{"compound": "B4N2PAs", "space_group": "R3m", "system": "+1.6% uniaxial strain along [11-20]", "method": "r2SCAN", "unit-cell parameter c [Å]": 28.98, "density [g cm⁻³]": 3.944, "average nearest-neighbor distance [Å]": 1.704, "shortest bond length from As to its first coordination sphere [Å]": 1.905, "longest As–neighbour distance in the first coordination sphere [Å]": 2.053, "average strain perpendicular to the loading direction [%]": -0.332}
{"compound": "tetragonal Hf1 Rh1 Sc1 Zn1", "space_group": "P4mm, no. 99", "method": "PBEsol", "c-axis resistivity–mean free path product [10⁻¹⁶ Ω m²]": 14.43, "Poisson's ratio (Hill)": 0.344, "longitudinal sound speed in the polycrystalline material [km/s]": 4.328, "polycrystalline transverse sound velocity [km/s]": 2.108, "ΘD (elastic) [K]": 273.4}